First-principles data

When the gas-phase dissociative ionization e⁻ + Ni(vtms)(CO)3 → Ni(CO)3⁺ + SiMe3(vinyl) + 2 e⁻ (vtms: vinyltrimethylsilane) is calculated with B2GP-PLYP-D3(BJ)//ωB97X-D3(BJ) (remark: not checked against measurements; the double hybrid and the other functionals disagree), the 0 K thermochemical threshold energy is 10.86 eV.
When the reaction Ru(PhEt)(chd)* → Ru(cyclo[C(CH2CH2)CHCHCHCHCH])(chd)* + H* on Ru(10-15) precovered with 11.8 H per nm² (1.69 nm² cell, PhEt: ethylbenzene, chd: 1,3-cyclohexadiene) is calculated with rev-vdW-DF2 (remark: this method missed its lab check on clean surfaces' barriers; any barrier to entering the layer is left out), the transition-state energy relative to the gas-phase reactant is -2.97 eV.
We ran hybrid DFT (HSE06) on a vacancy of O in wurtzite BeO (space group P63mc) (net spin 1 μB at charge +1 and 0 μB at charge 0) (remark: such values missed their lab check) and found that its full width at half maximum of the emission band at 0 K for electron capture at charge +1 is 0.92 eV and its emission FWHM at 0 K for hole capture in charge state 0 is 0.97 eV.
We ran LAK on r2SCAN geometries on cubic ZnS (F-43m) with I on 6.25% of the S sites (1.6×10²¹ cm⁻³) (periodic array of neutral dopants, at the undoped r2SCAN lattice, no spin-orbit coupling) (remark: the same calculation in HSE06 missed its lab check) and found that its theoretical E$_g$(charged) − E$_g$(neutral) for the undoped host with as many extra electrons in jellium is 0.001 eV.
We ran DFT (r2SCAN) on the V_Si–H complex in NbSi$_2$ (space group P6$_2$22) (remark: not checked against measurements) and found that its log₁₀(N$_{vac}$/N$_{host}$) for a trapped H fraction of 0.5 at T = 100 °C is -12.4, its log₁₀(N$_{vac}$/N$_{host}$) for a trapped H fraction of 0.5 at T = 400 °C is -7.1 and its log₁₀(N$_{vac}$/N$_{host}$) for a trapped H fraction of 0.5 at T = 800 °C is -4.7.
When an In atom (with a share of the trapped electrons; neighbours O at 2.07, 2.12 and 2.17 Å; nearest metal In at 2.77 Å; 1.47 Å from the defect) at an O vacancy with one H 2.6 Å away (charge -1; as H on metal; the missing O was bonded to 3 In; the metals nearest to the vacant site are In at 1.5 Å, In at 2.0 Å, In at 2.3 Å, Ga at 3.1 Å and Zn at 3.2 Å) in amorphous mixed oxide of indium, gallium and zinc in the atomic proportions 2:3:1 is calculated with LAK on r2SCAN geometries (remark: such values missed their lab check, which had only other elements; a learned potential made the glass; metals trap two of the electrons, and in HSE06 such forms are almost never as stable as charge +1), the ¹¹⁵In C_Q is -231 MHz and the quadrupole asymmetry parameter η is 0.28.
When a Bi adatom on Ni(100) is calculated with transition-state theory on RPBE (remark: the same calculation in r2SCAN+rVV10 missed its lab check on barriers), the hop frequency per pathway in the easiest direction at 25 °C is 260 s⁻¹, the hop frequency per pathway in the easiest direction at 100 °C is 24000 s⁻¹, the hop frequency per pathway in the easiest direction at 250 °C is 4.2e+06 s⁻¹ and the hop frequency per pathway in the easiest direction at 400 °C is 7.4e+07 s⁻¹.
We ran r2SCAN on HSE06 geometries on Y substituting for La neighboring an O vacancy defect in hexagonal La$_2$O$_3$ (charge +1, spin 1/2, on the O site with 6 La at a mean 2.73 Å, about Cs symmetry, nucleus: La with 6 O at 2.31 to 2.76 Å, 3.89 Å from the atom with the most spin, mean of 2 alike) (remark: the isotropic part lacks core polarization) and found that its isotropic part of the ¹³⁹La hyperfine tensor is 136 MHz and its anisotropic HF constant b of ¹³⁹La (defined by A∥ = a + 2b) is 20.2 MHz.
When a surface Zn atom (bonded to 4 O; 1.2 Å below the adsorbate-free surface's top heavy atom) beside intact adsorbed pyridine on hydroxyl-terminated wurtzite ZnO(0001) with bridging OH at a surface density of 5.6 nm⁻² (coverage 0.92 per nm²) is calculated with HSE06 ΔSCF on r2SCAN+rVV10 geometries (remark: the slab has an unscreened polarization field; the slab's own field lowers the top's lines by roughly 0.2 eV against the substrate's; its calibration, in a metal, may not carry over; a bond of the surface opens), the Zn 2p3/2 binding energy (referenced to the vacuum level of the adsorbate-free surface, calibrated to one measured line) is 1024.53 eV.
We ran hybrid DFT (HSE06) on an O vacancy with added NH near the interface of SiO2 on the polar faces of GaN (0.7 Å into the amorphous SiO2 from interface 1, the Ga face, (0001), of GaN against SiO2) (remark: one site in one model; shallow levels aren't counted) and found that its stable charge state at the VBM of GaN is 2 e and its lowest-energy charge state with the Fermi level at the GaN CBM is 0.00 e.
When a surface In atom (bonded to 4 O, and to 2 F of the adsorbate; 1.0 Å below the adsorbate-free surface's top heavy atom) beside reacted MoF6 (split into F5MoO (with O from the slab, on In) and F (on In)) on bare bixbyite In2O3(111) (coverage 0.56 per nm²) is calculated with HSE06 ΔSCF on r2SCAN+rVV10 geometries (remark: its lab check passed, but had no case like this; other products may be lower), the ΔBE(In 3d5/2) vs. the substrate peak is 0.46 eV.
We ran r2SCAN+rVV10 on the reaction Cl* → Cl(g) (desorption of a radical) at a surface Ga atom on GaP (110) surface, otherwise clean (a neighbouring P bears nothing, 1.25 nm² cell) (remark: not checked against measurements) and found that its calculated desorption energy is 2.59 eV.
We ran r2SCAN with HSE06 band edges on interstitial Ru in MgZnO2 (space group Pmc21) (an ordered alloy) (remark: a lower state may be missing) and found that its most positive stable charge state is 4 e and its lowest stable defect charge state is 0.00 e.
When β-Si$_3$N$_4$(10$\bar{1}$0) after adsorption of 9.1 hydrogen atoms per nm² on the clean surface (1.32 nm² cell) is calculated with r2SCAN+rVV10 (remark: a rebuilt layer, which a real surface needn't reach; from a provisional projection), the initial mean ICOHP of intact N–Si backbonds, surface N later bonded to 1 added H is -10.63 eV and the post-modification mean ICOHP of surviving back bonds to Si at surface N bonded to 1 added H is -8.35 eV.
We ran optB86b-vdW on r2SCAN geometries on Ir diffusion by exchange with a vacancy in ScAl (space group Pm$\bar{3}$m) (on Al's site, paired with a vacancy of Al) (remark: the same calculation in r2SCAN missed its lab check; the whole cell distorts, so it may depend on the cell's size; an upper bound) and found that its diffusion activation energy at constant vacancy concentration is 2.32 eV.
We ran binary-encounter-Bethe (BEB) theory on G0W0 levels//ωB97X-D3(BJ) on gaseous Si(GeH3)(OMe)3 (name: (germyl)trimethoxysilane) (remark: this method missed its lab check) and found that its maximum total electron-impact ionization cross section is 21.6 Å².